First-principles data

compound; case; method; remark; result
pristine W(110); "reaction CH3S* + H2O → MeSH + OH* at a full inhibitor layer of methanethiol (bound by MeSH → CH3S* + ½ H2; 8.1 per nm²), A = 1.48 nm², P = 10 Pa"; transition-state theory on optB88-vdW//r2SCAN+rVV10; "r2SCAN+rVV10 missed its lab check on layers' densities and losses; a higher saddle may lie on the way; other bonds change too; the loss may only thin the layer"; "log10(net TOF / s⁻¹) at 150 °C, without competing reactions -14.1; log10(net TOF / s⁻¹) at 250 °C, without competing reactions -11.3; log10(net TOF / s⁻¹) at 350 °C, without competing reactions -9.4; log10(net TOF / s⁻¹) at 450 °C, without competing reactions -8.0"
bare TiN(100); "reaction [C2H6N]* + Mo(CO)6 → [C2H6N]Mo(CO)5* + CO at a full inhibitor layer of bis(dimethylamino)dimethylsilane (bound by SiMe2(NMe2)2 → SiC4H12N* + C2H6N*; 1.1 per nm²), 1.78 nm² cell, gas at 10 Pa"; transition-state theory on r2SCAN+rVV10; "not checked against measurements; an unconfirmed saddle; other bonds change too; with estimated vibrations"; "log10(net TOF / s⁻¹) at 150 °C, without competing reactions -19.5; log10(net TOF / s⁻¹) at 250 °C, without competing reactions -16.3; log10(net TOF / s⁻¹) at 350 °C, without competing reactions -14.1"